Simulation summary

At the vdW-DF3-opt2 level, Sn₂S₃Se [Fmm2, orthorhombic] (pressure: 12 GPa) shows a density of states within about 0.2 eV of the Fermi level of 0.428 states/eV per atom.
According to optB88-vdW, Ru₉Pt [P6̄m2, hexagonal] has a density of states within about 0.2 eV of the Fermi level of 0.874 states/eV per atom.